amorphous SiO2 with 4.1 OH/nm², reaction O-H* + MoCp2H2 → O-MoH(C5H5)2* + H2 (MoCp2H2 = bis(cyclopentadienyl)dihydridomolybdenum), 1.45 nm² surface unit cell, gas-phase pressure of 10 Pa by transition-state theory on rev-vdW-DF2//r²SCAN+rVV10 (remark: this method missed its lab check on sticking probabilities; a higher saddle may lie on the way; one patch of a glass that a learned potential made; the adsorbed and transition states count from slightly different forms of the surface; the reference surface relaxed to a lower form; the slab has a lower form; the surface rearranged as it relaxed) -> common logarithm of the net per-site reaction rate in s⁻¹ at 150 °C, competition from other reactions ignored -3.3, common logarithm of the net per-site reaction rate in s⁻¹ at 250 °C, competition from other reactions ignored -2.7, common logarithm of the net per-site reaction rate in s⁻¹ at 350 °C, competition from other reactions ignored -2.3, common logarithm of the net per-site reaction rate in s⁻¹ at 450 °C, competition from other reactions ignored -2.0
pristine Cu(111), reaction HfCl4 → HfCl3* + Cl* at a full inhibitor layer of CF3COOH (bound by CF3COOH → C2O2F3* + ½ H2; 6.1 per nm²), less one molecule per cell,, 1.48 nm² surface unit cell, gas-phase pressure of 10 Pa by transition-state theory on optB88-vdW//r²SCAN+rVV10 (remark: not checked against measurements; from a constrained structure, not a true saddle; the inhibitors move aside, over an unknown barrier; the product can fall back, so it assumes a further step that takes 1 s; the top may be a constrained point on the way into the layer; with estimated vibrations) -> common logarithm of the net per-site reaction rate in s⁻¹ at 150 °C, competition from other reactions ignored 1.2, common logarithm of the net per-site reaction rate in s⁻¹ at 250 °C, competition from other reactions ignored -1.3, common logarithm of the net per-site reaction rate in s⁻¹ at 350 °C, competition from other reactions ignored -3.0
pristine Ru(0001), reaction Ru(chd)(CO)3 → Ru(chd)(CO)2* + CO* (Ru(chd)(CO)3 = tricarbonyl(1,3-cyclohexadiene)ruthenium) at a full inhibitor layer of (dimethylamino)trimethylsilane (bound by SiMe3(NMe2) → SiC5H14N* + ½ H2; 1.9 per nm²), 1.57 nm² surface unit cell, gas-phase pressure of 10 Pa by transition-state theory on optB88-vdW//r²SCAN+rVV10 (remark: not checked against measurements; from a constrained structure, not a true saddle; the inhibitors move aside, over an unknown barrier; the rate leaves out the wait in a deeper state, so may be far too fast; the top may be a constrained point on the way into the layer; with estimated vibrations) -> common logarithm of the net per-site reaction rate in s⁻¹ at 150 °C, competition from other reactions ignored 3.4, common logarithm of the net per-site reaction rate in s⁻¹ at 250 °C, competition from other reactions ignored 2.4, common logarithm of the net per-site reaction rate in s⁻¹ at 350 °C, competition from other reactions ignored 1.7
amorphous Al2O3 with 7.2 OH/nm², reaction [C5H9O2]* + MoO2Cl2 → Cl* + [C5H9O2]MoO2Cl at a full inhibitor layer of pivalic acid (bound by tBuCOOH + OH* → C5H9O2* + H2O; 3.6 per nm²), less one molecule per cell,, 1.11 nm² surface unit cell, gas-phase pressure of 10 Pa by transition-state theory on HSE06-D3(BJ)//r²SCAN+rVV10 (remark: not checked against measurements; from a constrained structure, not a true saddle; one patch of a glass that a learned potential made; the products lie above the transition state; the slab has a lower form; with estimated vibrations) -> common logarithm of the net per-site reaction rate in s⁻¹ at 250 °C, competition from other reactions ignored -9.2, common logarithm of the net per-site reaction rate in s⁻¹ at 400 °C, competition from other reactions ignored -7.2, common logarithm of the net per-site reaction rate in s⁻¹ at 550 °C, competition from other reactions ignored -5.9
pristine W(110), reaction [C6H13S]* + Hf(NMe2)4 → NMe2* + [C6H13S]Hf(NMe2)3 (Hf(NMe2)4 = tetrakis(dimethylamido)hafnium) at a full inhibitor layer of hexanethiol (bound by HexSH → C6H13S* + ½ H2; 6.1 per nm²), less one molecule per cell,, 1.48 nm² surface unit cell, gas-phase pressure of 10 Pa by transition-state theory on r²SCAN+rVV10 (remark: not checked against measurements; from a constrained structure, not a true saddle; the final products' energy is unknown; the reference layer relaxed to a lower form; with estimated vibrations) -> common logarithm of the net per-site reaction rate in s⁻¹ at 150 °C, competition from other reactions ignored -73.2, common logarithm of the net per-site reaction rate in s⁻¹ at 250 °C, competition from other reactions ignored -60.5, common logarithm of the net per-site reaction rate in s⁻¹ at 350 °C, competition from other reactions ignored -51.8
TiN(100) (clean surface), reaction [C4H7O]* + Ru(EtCp)(dmpd) → dmpd* + [C4H7O]Ru(EtCp)* (Ru(EtCp)(dmpd) = (2,4-dimethylpentadienyl)(ethylcyclopentadienyl)ruthenium) at a full inhibitor layer of butanal (bound by butanal → C4H7O* + ½ H2; 5.6 per nm²), less one molecule per cell,, 1.78 nm² surface unit cell, gas-phase pressure of 10 Pa by transition-state theory on optB88-vdW//r²SCAN+rVV10 (remark: not checked against measurements; a structure isn't fully relaxed; from a constrained structure, not a true saddle; the final products' energy is unknown; with estimated vibrations) -> common logarithm of the net per-site reaction rate in s⁻¹ at 150 °C, competition from other reactions ignored -48.6, common logarithm of the net per-site reaction rate in s⁻¹ at 250 °C, competition from other reactions ignored -39.6, common logarithm of the net per-site reaction rate in s⁻¹ at 350 °C, competition from other reactions ignored -33.5
amorphous Si3N4 with 4.3 NH2 and 4.3 NH per nm², reaction N-H* + HfCpCl3 → N-Hf(C5H5)Cl2* + HCl (HfCpCl3 = trichloro(cyclopentadienyl)hafnium) at a full inhibitor layer of acetylacetone (enol) (bound by Hacac + NH2* → C5H7O2* + NH3; 3.4 per nm²), 1.16 nm² cell, gas at 10 Pa by transition-state theory on optB88-vdW//r²SCAN+rVV10 (remark: not checked against measurements; from a constrained structure, not a true saddle; its edge-sharing tetrahedra may be unusually reactive; one patch of a glass that a learned potential made; the final products' energy is unknown; the slab has a lower form; with estimated vibrations) -> common logarithm of the net per-site reaction rate in s⁻¹ at 150 °C, competition from other reactions ignored -61.7, common logarithm of the net per-site reaction rate in s⁻¹ at 250 °C, competition from other reactions ignored -50.6, common logarithm of the net per-site reaction rate in s⁻¹ at 350 °C, competition from other reactions ignored -43.1
amorphous HfO2 with 6.7 OH per nm², reaction O-H* + HfCp(NMe2)3 → O-Hf(C5H5)(NMe2)2* + HNMe2 (HfCp(NMe2)3 = (cyclopentadienyl)tris(dimethylamido)hafnium) at a full inhibitor layer of aniline (bound by aniline + OH* → C6H6N* + H2O; 4.2 per nm²), less one molecule per cell,, 1.19 nm² cell, gas at 10 Pa by transition-state theory on HSE06-D3(BJ)//r²SCAN+rVV10 (remark: not checked against measurements; a surface atom is drawn up, over an unknown barrier; an unconfirmed saddle; one patch of a glass that a learned potential made; with estimated vibrations) -> common logarithm of the net per-site reaction rate in s⁻¹ at 150 °C, competition from other reactions ignored -15.5, common logarithm of the net per-site reaction rate in s⁻¹ at 250 °C, competition from other reactions ignored -13.5, common logarithm of the net per-site reaction rate in s⁻¹ at 350 °C, competition from other reactions ignored -12.2